First-principles data

crystal	case	theory	remark	result
monoclinic HfO2(010) between TiN(001) electrodes	interstitial N (2.1 Å into the monoclinic HfO2(010) from the electrode's outer plane; nearest its centre are N at 0.0 Å, Ti at 2.1 Å and Hf at 2.2 Å) in a stack	PBEsol on r²SCAN geometries	atoms' shifts narrowly missed their lab check; one small model of the interface; the stack has a lower, rebuilt form; includes a wider rearrangement of the stack; atoms move off their sites	defect-induced O 1s BE shift without final-state effects (mean of 2 atoms 2.9 Å from the defect center, higher signed value of the 2 site types there) -0.30 eV; defect-induced N 1s BE shift without final-state effects (one atom 2.9 Å from the defect center, lower signed value of the 2 site types there) -0.17 eV; change in N 1s binding energy on introducing the defect (initial-state model, single atom, higher in value of 2 kinds of site 2.9 Å from the defect centre) -0.08 eV; defect-induced N 1s BE shift without final-state effects (one atom 3.0 Å from the defect center, lower signed value of the 2 site types there) -0.19 eV; change in N 1s binding energy on introducing the defect (initial-state model, single atom, higher in value of 2 kinds of site 3.0 Å from the defect centre) -0.13 eV; defect-induced initial-state O 1s CLS of a single atom at 3.0 Å from the centre of the defect 0.49 eV
a-Si$_3$N$_4$ slab carrying 4.3 F and 4.3 NH per nm² of surface	etch step (*N)3SiF + COF2(g) → (*N)2SiF2 + *N(COF) (COF2 breaking the Si-N back bond), central Si with r(Si–F) = 1.58 Å and r(Si–N) = 1.73, 1.77, 1.80 Å before reaction, scissile bond 1.77 Å, A$_{cell}$ = 1.16 nm²	r²SCAN+rVV10	one patch of a glass that a learned potential made; one site of one small amorphous model; the surface is metastable, as it has a lower form	position of the slab's highest filled level prior to reaction, with the vacuum level set to zero -6.24 eV; slab conduction band minimum (CBM) including surface states, relative to vacuum, before reaction -2.20 eV; change in outward dipole moment per cell from the initial surface to the transition state -0.15 e Å; Hirshfeld partial charge on the reacting nitrogen in the transition state -0.22 e
gaseous HfF4(NH3)	name: amminetetrafluorohafnium	ωB97M-V//ωB97X-D3(BJ)	not checked against measurements; the ion is at best metastable; a dipole-bound anion wouldn't show in this basis	adiabatic electron affinity EA_ad (anion fragments into a weakly bound complex) -0.39 eV
methylated amorphous SiO2 (a model of SiOCH), with 2.8 Si-CH3 and 1.4 OH per nm²	reaction [C2H3O2]* + RuCp2 → C5H5* + [C2H3O2]Ru(C5H5) (RuCp2 = bis(cyclopentadienyl)ruthenium) at a full inhibitor layer of acetic acid (bound by AcOH + OH* → C2H3O2* + H2O; 0.7 per nm²), 1.45 nm² cell	HSE06-D3(BJ)//r²SCAN+rVV10	not checked against measurements; a higher saddle may lie on the way; from a constrained structure, not a true saddle; one patch of a glass that a learned potential made; the slab may have a lower form	transition-state level, with the zero of energy at the separated reactants 3.23 eV; activation barrier from the adsorbed state 3.89 eV
adsorbed CHC on the (111) surface of rhodium	surface cell area 1.01 nm²	RPBE//rev-vdW-DF2	the surface itself rearranges	adsorbate formation energy averaged over the layer, 9.9 nm⁻², with chemical potentials set by CH$_4$(g) and H$_2$(g) 4.26 eV
cyclo[CH$_2$CH$_2$CH$_2$CH$_2$CH$_2$CH$_2$]* on Cu(111)	-	RPBE//rev-vdW-DF2	the same calculation in rev-vdW-DF2 missed its lab check	adsorption energy ΔE$_{ads}$ (exothermic negative) 0.37 eV; formation energy referenced to gas-phase CH$_4$ and H$_2$ 5.09 eV
HF on the clean rutile TiO$_2$(110) surface	coverage 0.87 per nm², reacted: split into F (on Ti) and H (on O), 1 F-H bond opened	ωB97M-V//r²SCAN+rVV10	not checked against measurements; depends on the slab's thickness	reactive chemisorption energy, gas-phase reference (negative = exothermic) -1.75 eV
a-InGaZnO$_4$ (cooling rate 3 K/ps)	O atom (bonded to 1 In, 1 Ga and 1 Zn; 2.03 Å from the defect) at interstitial H (charge +1; as a hydroxyl; nearest metals Zn at 2.4 Å, Zn at 2.5 Å, In at 2.7 Å, Ga at 2.7 Å and Zn at 2.8 Å)	r2SCAN meta-GGA	such values missed their lab check; a learned potential made the glass; includes a lasting rearrangement of the glass	NQCC C_Q for ¹⁷O 5.33 MHz; asymmetry η$_Q$ of the quadrupole coupling tensor 0.37